r2SCAN+rVV10 run on monoclinic potassium chlorostannate finished: hole mass (at 8° from the normal to the ab plane) = 2.3 m_e, hole mass (at 8° from a) = 4.2 m_e, hole mass (along b) = 4.3 m_e
r2SCAN+rVV10 run on C18H10N2O in P-1, no. 2 finished: hole mass (at 6° from b) = 1.2 m_e, hole mass (at 6° from a) = 3.1 m_e, hole mass (at 7° from the normal to the ab plane) = 10 m_e